DFT results

Within DFT (r2SCAN), an In atom (bonded to 6 O; 3.74 Å from the defect) at an O vacancy holding two H (charge +2; as one H on metal and a hydroxyl; the missing O was bonded to 1 In, 1 Ga and 2 Zn; nearest metals Zn at 2.0 Å, Zn at 2.0 Å, In at 2.2 Å, Ga at 2.4 Å and Zn at 3.4 Å) in amorphous indium gallium zinc oxide with an atomic ratio of In:Ga:Zn = 1:1:2 (remark: such values missed their lab check, which had only other elements; a learned potential made the glass) is found to have a quadrupole coupling C_Q of ¹¹⁵In of 167 MHz and a field-gradient asymmetry η of 0.89.